{"compound": "Ta₃Nb₂VN₆", "space_group": "P6̄", "system": "+1% axial strain along [0001] at fixed cross-section", "method": "PBEsol", "density of states within about 0.4 eV of the Fermi energy [states/eV per atom]": 0.169, "energy difference ΔE with respect to the unstrained lattice [meV atom⁻¹]": 2.237, "uniaxial stress (tension positive) [GPa]": 6.359}
{"compound": "Mg₁₄CuCoO₁₆", "space_group": "P4/mmm", "method": "PBEsol", "remark": "doubtful", "density of states within about 0.4 eV of the Fermi energy [states/eV per atom]": 0.216, "electron spin polarization in an energy window around EF [%]": -43.95}
{"compound": "HfTaMoC₃", "space_group": "P3̄m1", "system": "5 GPa", "method": "r²SCAN", "density of states within about 0.4 eV of the Fermi energy [states/eV per atom]": 0.330}
{"compound": "C14 YMg₂", "method": "LAK", "density of states within about 0.4 eV of the Fermi energy [states/eV per atom]": 0.882}
{"compound": "La₂MgIn₉", "space_group": "P3̄m1", "system": "(0001)-plane biaxial strain: -1.5%", "method": "PBE", "density of states within about 0.4 eV of the Fermi energy [states/eV per atom]": 0.481, "energy difference ΔE with respect to the unstrained lattice [meV atom⁻¹]": 4.209, "mean biaxial stress (tension positive) [GPa]": -1.739}
{"compound": "TiRuO₄", "space_group": "P4̄2₁m", "system": "+1% axial strain along [001] at fixed cross-section", "method": "r²SCAN", "density of states within about 0.4 eV of the Fermi energy [states/eV per atom]": 0.477}
{"compound": "ZnMnSeTe", "space_group": "R3̄m", "system": "ferromagnetically ordered", "method": "PBEsol", "density of states within about 0.4 eV of the Fermi energy [states/eV per atom]": 0.442, "electron spin polarization in an energy window around EF [%]": -12.35, "largest local magnetic moment (spin contribution) [μ_B]": 4.449}
{"compound": "Si₂C", "space_group": "P3m1", "system": "4 GPa", "method": "r²SCAN", "density of states within about 0.4 eV of the Fermi energy [states/eV per atom]": 0.140}